When GaMgIr2 in Fm-3m is calculated with DFT (LDA), the calculated band gap is 0.00 eV.

We ran r²SCAN+D3(BJ)-ATM on InSc3Zn2O8 in R-3m and found that its calculated band gap is 3.59 eV.

We ran DFT-r2SCAN on Li3PSe4 (lithium tetraselenophosphate) in P-43m (same cell size and shape as Li3PS4) and found that its calculated band gap is 2.12 eV.

When NbV3Hf2N6 in P-6m2 is calculated with DFT (LDA), the calculated band gap is 0.00 eV.